Calculated properties

According to r2SCAN+rVV10, the band of the bend of SiH bonded to three Si (mixed with the bend of SiH bonded to Ge and two Si; 4 modes per cell) at the reacting site after the step Cl* + H* → HCl(g) (at two bonded surface atoms (Si-Cl and Ge-H)) on Si(110) slab with H atoms on the remaining surface sites (computational cell 1.3 nm² in area) (remark: the product may have lower forms) has an ω_harm (lowest mode of the band) of 618 cm-1 and an upper end of the band's harmonic frequency range of 634 cm-1.
According to r2SCAN+rVV10, the band of the Ge-H stretch of GeH bonded to three Ge (3 modes per cell) at the reacting site before the step Ge-H* + MoO2Cl2 → Ge-MoO2Cl* + HCl on Ge(100)-(2×1), with one H on each dimer atom (1.3 nm² cell) has an ω_harm (lowest mode of the band) of 2055 cm-1 and an upper end of the band's harmonic frequency range of 2061 cm-1.
According to r2SCAN+rVV10, the band of the antisymmetric N-H stretch of weakly hydrogen-bonded NH2 bonded to Al (3 modes per cell) at the reacting site after the step N-H* + HfCl4 → N-HfCl3* + HCl on saturated AlN(101̄0) with one Al–NH₂ bond per topmost Al and one N–H bond per topmost N (computational cell 0.9 nm² in area) (remark: noisy force constants; the product may have lower forms) has an ω_harm (lowest mode of the band) of 3547 cm-1 and an upper end of the band's harmonic frequency range of 3553 cm-1.
At the r2SCAN+rVV10 level, the band of the O-C stretch of CH3 bonded to O (mixed with the bend of OH bonded to Si; skeletal bend at Si bonded to C and three O; 2 modes per cell) at the reacting site after the step O-H* + Si(nPr)(OMe)3 → O-Si(nPr)(OMe)2* + MeOH on amorphous SiO2 with 4.1 OH per nm² (1.5 nm² cell) (remark: such values missed their lab check in r2SCAN+rVV10; one small patch, and a learned potential made the glass; the product may have lower forms) shows an ω_harm (lowest mode of the band) of 1079 cm-1, an upper end of the band's harmonic frequency range of 1105 cm-1, a harmonic wavenumber ν̃ probed by a surface-normal electric field of 1100 cm-1 and an infrared absorption wavenumber (harmonic approx., in-plane field) of 1093 cm-1.
According to r2SCAN+rVV10, the band of the wag of CH2 bonded to C and N (2 modes per cell) at the reacting site after the step Hf(NEtMe)4 → Hf(NEtMe)3* + NEtMe* on bare (0001) surface of β-Si₃N₄ (computational cell 1.5 nm² in area) (remark: such values missed their lab check in r2SCAN+rVV10; the product may have lower forms) has an ω_harm (lowest mode of the band) of 1355 cm-1 and an upper end of the band's harmonic frequency range of 1384 cm-1.
According to r2SCAN+rVV10, the band of the bend of OH bonded to two Al and Hf (the higher in wavenumber of 2 such; 2 modes per cell) at the reacting site after the step O-H* + HfCl4 → O-HfCl3* + HCl on hydroxylated α-Al2O3(0001), with 15.3 bridging OH per nm² (1.4 nm² cell) (remark: such values missed their lab check in r2SCAN+rVV10; the product may have lower forms) has an ω_harm (lowest mode of the band) of 1101 cm-1 and an upper end of the band's harmonic frequency range of 1111 cm-1.
According to r2SCAN+rVV10, the band of the rock of CH3 bonded to Si (mixed with the antisymmetric Si-C stretch of CH3 bonded to Si; the 3rd highest in wavenumber of 3 such; 3 modes per cell) at the reacting site after the step Si-H* + SiMe3(NMe2) → Si-SiMe3* + HNMe2 on hydrogen-terminated Si₀.₅Ge₀.₅(100) (2×1 reconstruction, one hydrogen atom at each end of every dimer) (computational cell 1.2 nm² in area) (remark: one random arrangement of the alloy; the product may have lower forms) has an ω_harm (lowest mode of the band) of 674 cm-1 and an upper end of the band's harmonic frequency range of 694 cm-1.
According to r2SCAN+rVV10, the band of the bend of CH bonded to three Si (2 modes per cell) at the reacting site after the step SiH4(g) → SiH3* + H* (at an atom of a step's edge and the lower terrace's nearest (bare Si and bare C); with very narrow terraces) on otherwise H-covered 4H-SiC(000-1) with bilayer steps (computational cell 2.6 nm² in area) (remark: the product may have lower forms) has an ω_harm (lowest mode of the band) of 955 cm-1 and an upper end of the band's harmonic frequency range of 962 cm-1.
According to r2SCAN+rVV10, the band of the bend of CH bonded to two C and Ru (the 6th highest in wavenumber of 7 such; 2 modes per cell) at the reacting site after the step aniline → NHPh* + H* (aniline dissociates at a bond to H) on Ru(0001) (clean) (computational cell 1.0 nm² in area) (remark: such values missed their lab check in r2SCAN+rVV10; the product may have lower forms) has an ω_harm (lowest mode of the band) of 872 cm-1 and an upper end of the band's harmonic frequency range of 885 cm-1.
At the r2SCAN+rVV10 level, the band of the bend of OH bonded to two In (3 modes per cell) on hydroxylated bixbyite In2O3(111), with 3.4 bridging OH per nm² (1.8 nm² cell) (remark: such values missed their lab check in r2SCAN+rVV10) shows an ω_harm (lowest mode of the band) of 752 cm-1 and an upper end of the band's harmonic frequency range of 760 cm-1.
At the r2SCAN+rVV10 level, the band of the torsion of OH2 bonded to Zr (3 modes per cell) on ZrO₂(1̄11) (monoclinic, hydroxylated, terminal OH 2.3/nm², bridging OH 2.3/nm², H₂O 2.3/nm²) (computational cell 1.3 nm² in area) (remark: such values missed their lab check in r2SCAN+rVV10) shows an ω_harm (lowest mode of the band) of 513 cm-1 and an upper end of the band's harmonic frequency range of 518 cm-1.
At the r2SCAN+rVV10 level, the band of the antisymmetric Zn-F stretch of F bonded to two Zn (mixed with the skeletal bend at Zn bonded to two F and two O; skeletal bend at Zn bonded to four F and O; the higher in wavenumber of 2 such; 8 modes per cell) on fluorinated wurtzite ZnO(10-10), with 11.9 F per nm² (computational cell 1.3 nm² in area) (remark: such values missed their lab check in r2SCAN+rVV10) shows an ω_harm (lowest mode of the band) of 400 cm-1 and an upper end of the band's harmonic frequency range of 489 cm-1.